DFT results

Compound	Case	Theory	Remark	Result
atomic H adsorbed on Si(111), with one F on each top Si atom	coverage 0.87 per nm²	RPBE-D3//r2SCAN+rVV10	not checked against measurements; an idealized termination; a bond of the surface opens	E_ads (negative for stable adsorption) -0.93 eV; adsorption energy referenced to half a gas-phase H2 molecule 1.36 eV
MoO2Cl2* on Cl-precovered Mo(110), 8.0 Cl nm⁻²	periodic surface cell of 1.12 square nanometres	rev-vdW-DF2	this method missed its lab check on clean surfaces; the layer rearranges into a higher form than its reference, and a lower one may exist	adsorption energy (negative values indicate binding) -1.52 eV
atomic O adsorbed on a free monolayer of WSe2	coverage 0.66 per nm²	rev-vdW-DF2//r2SCAN+rVV10	not checked against measurements	E_ads (negative for stable adsorption) -3.51 eV; adsorption energy referenced to half a gas-phase O2 molecule -0.42 eV
V(NEtMe)4 adsorbed on bare Cu(111)	adsorbed as the whole molecule, 0.67 per square nanometre	r2SCAN+rVV10	this method missed its lab check	E_ads (negative for stable adsorption) -1.30 eV
Ta(NMe2)5 adsorbed on fluorinated monoclinic HfO2(-111), with 18.3 F per nm²	coverage 0.76 per nm², intact	r2SCAN+rVV10 in VASP	not checked against measurements; the surface is metastable, as it has a lower form; a bond of the surface opens	E_ads (negative for stable adsorption) -1.94 eV
InMe3 adsorbed on amorphous SiO2 with 4.1 Si-CH3 per nm²	coverage 0.69 per nm², intact	rev-vdW-DF2//r2SCAN+rVV10	not checked against measurements; one small patch, and a learned potential made the glass; at best metastable, as a reacted form is lower in r2SCAN+rVV10	E_ads (negative for stable adsorption) -0.59 eV
cyclo[C(CHCH3)CHCHCHCH] adsorbed on Al/Ni-terminated NiAl(110) precovered with 2.1 I per nm²	periodic surface cell of 0.94 square nanometres	rev-vdW-DF2	this method missed its lab check on clean surfaces	adsorption energy (negative values indicate binding) -1.47 eV; adsorption energy difference from the bare surface (positive if weaker) -0.13 eV
CH3C(CH3)NH adsorbed on the N/Ti-terminated TiN(100) surface	-	r2SCAN+rVV10//rev-vdW-DF2	the same calculation in rev-vdW-DF2 missed its lab check	adsorption energy (negative values indicate binding) -1.15 eV; ΔE_f (vs. CH4(g), NH3(g), H2(g)) 2.37 eV
SiI2 adsorbate on CoSi2(111), Si-terminated	-	RPBE//rev-vdW-DF2	the same calculation in rev-vdW-DF2 missed its lab check	adsorption energy (negative values indicate binding) -1.61 eV; ΔE_f (vs. HI(g), SiH4(g), H2(g)) -1.64 eV
atomic Cl adsorbed on amorphous InGaZnO4 with 6.9 OH per nm²	coverage 0.86 per nm²	RPBE-D3//r2SCAN+rVV10	not checked against measurements; one small patch, and a learned potential made the glass; the surface is metastable, as it has a lower form	E_ads (negative for stable adsorption) -1.14 eV; adsorption energy referenced to half a gas-phase Cl2 molecule 0.16 eV
C2H6 on pristine rutile-type TiO2(110)	adsorbed as the whole molecule, 0.87 per square nanometre	ωB97M-V//r2SCAN+rVV10	depends on the slab's thickness	E_ads (negative for stable adsorption) -0.48 eV
ZnEt2 adsorbed on 4H-SiC(0001), with one OH on each top Si atom	adsorbed as the whole molecule, 0.56 per square nanometre	RPBE-D3//r2SCAN+rVV10	not checked against measurements; an idealized termination	E_ads (negative for stable adsorption) -0.51 eV